Calculated properties

Formula, Symmetry, System, Theory, Remark, Result
InGaAlP3, Imm2, -1% biaxial strain in the (001) plane, DFT-PBE, -, E_strain 1.661 meV/atom; average in-plane stress (σ_xx + σ_yy)/2 (tensile > 0) -1.163 GPa
ZnC₂Se₂, Pc, -2.4% biaxial strain parallel to (010), DFT-PBEsol, -, E_strain 7.755 meV/atom; average in-plane stress (σ_xx + σ_yy)/2 (tensile > 0) -3.074 GPa
BaMnO₃, P6₃mc, +1.5% biaxial strain parallel to (0001), MACE-MPA-0 (machine-learned potential), -, E_strain 3.607 meV/atom; average in-plane stress (σ_xx + σ_yy)/2 (tensile > 0) 2.534 GPa
Ga₂O₃, R3̄, "uniaxially strained by +2.4% along [0001], zero transverse strain", GFN1-xTB (tight binding), -, E_strain 3.201 meV/atom; uniaxial stress (tension positive) 3.893 GPa
ordered Mg₀.₅Zn₀.₅O, Pm, +0.75% [001]/[010] shear strain, rigid-ion Morse (force field), -, E_strain 0.061 meV/atom; stress in shear 0.220 GPa
KLiSe, P4/nmm, +0.8% strain applied along the [100] axis, DFT-PBE, -, E_strain 0.199 meV/atom; uniaxial stress (tension positive) 0.310 GPa
Ir₃Ni₃Cd₈, C2/m, +2.4% biaxial strain parallel to (010), SevenNet-0 (machine-learned potential), -, E_strain 6.035 meV/atom; average in-plane stress (σ_xx + σ_yy)/2 (tensile > 0) 2.141 GPa
beta-Sn, -, -1% biaxial strain parallel to (001), GFN1-xTB (tight binding), -, E_strain 3.676 meV/atom; average in-plane stress (σ_xx + σ_yy)/2 (tensile > 0) -2.728 GPa
W₂MoS₆, P3m1, +3% biaxial (0001) strain at constant perpendicular cell length, GFN1-xTB (tight binding), doubtful: it relaxed to a cell whose proportions differ from the given one's by over 8%, E_strain 20.89 meV/atom; average in-plane stress (σ_xx + σ_yy)/2 (tensile > 0) 6.190 GPa
Sr₃HfTiO₇, I4mm, "uniaxially strained by +2.4% along [100], zero transverse strain", PET-OMAD-S (machine-learned potential), -, E_strain 6.548 meV/atom; uniaxial stress (tension positive) 6.151 GPa
Bi₃SbTe₆, R3m, -2% biaxial strain parallel to (0001), MACE-MPA-0+D3(BJ) (machine-learned potential), -, E_strain 4.852 meV/atom; average in-plane stress (σ_xx + σ_yy)/2 (tensile > 0) -1.193 GPa
InN, -, "uniaxially strained by +3% along [0001], zero transverse strain", DFT-PBE, -, E_strain 8.833 meV/atom; uniaxial stress (tension positive) 6.042 GPa